DFT results

CeY2PuO8 (Pmmm)
functional: r2SCAN meta-GGA
ΔHf: -3.45 eV per atom

Rb2Ga2O(BO3)2 (P21/c)
functional: r2SCAN meta-GGA
ΔHf: -2.33 eV per atom

monoclinic C₄HClN₂S₂ (P2₁/c)
functional: r²SCAN+rVV10
ΔHf: 0.22 eV per atom

monoclinic Ba₂CrMnO₆ (C2/m)
functional: r²SCAN+U
ΔHf: -2.55 eV per atom

NbIrZn (Cmcm)
functional: r2SCAN meta-GGA
ΔHf: -0.48 eV per atom

TmNi4Cd (F-43m)
functional: r2SCAN meta-GGA
ΔHf: -0.36 eV per atom

orthorhombic BiSbSr₂Zn (Cmc2₁)
functional: r²SCAN+rVV10
ΔHf: -0.92 eV per atom

rhombohedral Cs₆NpO₆ (R-3)
functional: r²SCAN+U
ΔHf: -2.06 eV per atom